First-principles data

Q: What does r2SCAN give for the (110) face of tetragonal BiGaPd2Ti2 (I-42d, tetragonal) (film 6.5 angstroms in thickness)?
A: The work function φ is 4.1 eV.

Task: estimate the PBEsol result for the (110) surface of rock-salt ZnO (Fm-3m) (7.6 Å film).
Answer: work function φ 5.0 eV
When ZnO (P63mc) is measured, the work function is 4.3 eV (approximate, electron transport layer).

Q: What does HSE06 give for the (10-10) face of hexagonal Al3CuTi2 (P6_3/mmc, hexagonal) (film 8.9 angstroms in thickness)?
A: The magnetization M is 0.4 μ_B/atom.

Task: estimate the r2SCAN+rVV10 result for a neutral gallium self-interstitial (Ga_i) in orthorhombic GaTlO2 (Ima2, orthorhombic) (32-site supercell).
Answer: computed largest eigenvalue gap in the neighborhood of the Fermi level 0.908 eV and computed energy separation between the highest filled and lowest empty states 0.000 eV